First-principles data

r2SCAN+D3(BJ) run on In₂O (Pn3̄m) finished: density of states at the Fermi energy = 0.396 states/eV per atom
r2SCAN run on PtNi₅ (C2/m) finished: density of states at the Fermi energy = 0.829 states/eV per atom, spin polarisation near the Fermi level = -65.31 %, highest spin magnetic moment among all atomic sites = 0.900 μ_B
PBE run on InGaAsSb (R3m), +1% biaxial strain in the (10-10) plane finished: density of states at the Fermi energy = 0.100 states/eV per atom
PBE run on SrZr₃O₆ (P4/mmm), on the lattice of SrTi3O6 (remark: doubtful) finished: density of states at the Fermi energy = 0.444 states/eV per atom
WC run on TaMoW₂CN₃ (P3m1) finished: density of states at the Fermi energy = 0.310 states/eV per atom
PBEsol run on NiSi (Pmmn) finished: density of states at the Fermi energy = 0.272 states/eV per atom, Fermi velocity averaged over the Fermi surface = 5.962 10⁵ m/s, ΔE relative to Pnma = 42.52 meV per atom
PBEsol run on Mo (Fm-3m) finished: density of states at the Fermi energy = 1.266 states/eV per atom, Fermi velocity averaged over the Fermi surface = 5.391 10⁵ m/s
PBE run on Bi2SbSe3 (P-3m1), on the lattice of Bi2SbTe3 (remark: doubtful) finished: density of states at the Fermi energy = 0.577 states/eV per atom
r2SCAN run on L10 NiFe finished: density of states at the Fermi energy = 0.603 states/eV per atom, Fermi velocity averaged over the Fermi surface = 5.410 10⁵ m/s, spin polarisation near the Fermi level = -54.76 %, highest spin magnetic moment among all atomic sites = 2.951 μ_B [experiment: Fe0.5Ni0.5 (alloy, Fm-3m): ordered moment = 2.6 μB (for Fe, neutron diffraction and magnetometry)]
PBEsol run on simple cubic Sb finished: density of states at the Fermi energy = 0.468 states/eV per atom, Fermi velocity averaged over the Fermi surface = 16.29 10⁵ m/s, G_VRH = 23.73 GPa, Hill Young's modulus E_H = 63.47 GPa, second-order elastic constant C11 = 158.6 GPa, second-order elastic constant C12 = 18.09 GPa [experiment: Sb (R-3m): shear modulus = 19.61 GPa (polycrystal, 298 K), Young's modulus = 77.911 GPa (wire)]
PBEsol run on Ca₂SnVO₆ (P4/mmm) (remark: doubtful) finished: density of states at the Fermi energy = 0.376 states/eV per atom, highest spin magnetic moment among all atomic sites = 0.517 μ_B
vdW-DF2 run on InBi (R-3m) finished: density of states at the Fermi energy = 0.776 states/eV per atom, Fermi velocity averaged over the Fermi surface = 8.075 10⁵ m/s, ΔE relative to F4̄3m = 131.3 meV per atom
r2SCAN run on VGeSi (I4mm) finished: density of states at the Fermi energy = 0.392 states/eV per atom, Fermi velocity averaged over the Fermi surface = 5.389 10⁵ m/s
r2SCAN run on rock-salt ScAs (Fm3̄m) finished: density of states at the Fermi energy = 0.107 states/eV per atom, G_VRH = 61.01 GPa, Hill Young's modulus E_H = 149.9 GPa, second-order elastic constant C11 = 204.5 GPa, second-order elastic constant C12 = 35.89 GPa, second-order elastic constant C44 = 49.03 GPa
PBE run on TiSnS₂Se₂, freestanding sheet, +1.5% biaxial strain in its plane finished: density of states at the Fermi energy = 0.216 states/eV per atom, strain energy = 3.492 meV per atom, mean in-plane 2D stress (positive = tensile) = 0.975 N/m
r2SCAN run on Fe4GeSi3 (R3), +3% biaxial strain in the (0001) plane finished: density of states at the Fermi energy = 0.766 states/eV per atom, spin polarisation near the Fermi level = -48.68 %, highest spin magnetic moment among all atomic sites = 1.547 μ_B
PBE run on Gd₃CeO₄ (Amm2), at 15 GPa finished: density of states at the Fermi energy = 0.781 states/eV per atom, spin polarisation near the Fermi level = -22.08 %, highest spin magnetic moment among all atomic sites = 6.795 μ_B
LDA run on SiTi (Fm-3m), -1% biaxial strain in the (001) plane finished: density of states at the Fermi energy = 0.275 states/eV per atom, Fermi velocity averaged over the Fermi surface = 3.459 10⁵ m/s, strain energy = 3.281 meV per atom, average in-plane stress (σ_xx + σ_yy)/2 (tensile > 0) = -3.488 GPa
PBE run on HfZrCN (P6̄m2), -2% biaxial strain in the (0001) plane finished: density of states at the Fermi energy = 0.258 states/eV per atom, strain energy = 18.52 meV per atom, average in-plane stress (σ_xx + σ_yy)/2 (tensile > 0) = -12.00 GPa
vdW-DF-cx run on γ-TiCu (P4/nmm) finished: density of states at the Fermi energy = 0.610 states/eV per atom, Fermi velocity averaged over the Fermi surface = 3.962 10⁵ m/s, ΔE relative to P6̄m2 = -246.5 meV per atom
PBEsol run on Zr3N (R-3c), -2.25% biaxial strain in the (0001) plane finished: density of states at the Fermi energy = 0.865 states/eV per atom, strain energy = 14.51 meV per atom, average in-plane stress (σ_xx + σ_yy)/2 (tensile > 0) = -5.877 GPa
PBE run on Cs₂HgBiF₆ (Fm3̄m), at 4 GPa finished: density of states at the Fermi energy = 0.331 states/eV per atom
r2SCAN run on Au₂ZnSnTe₄ (I4̄2m), +3.38% shear strain between [110] and [001] finished: density of states at the Fermi energy = 0.142 states/eV per atom
revPBE run on Li₂PdIn (F4̄3m) finished: density of states at the Fermi energy = 0.389 states/eV per atom, Fermi velocity averaged over the Fermi surface = 8.615 10⁵ m/s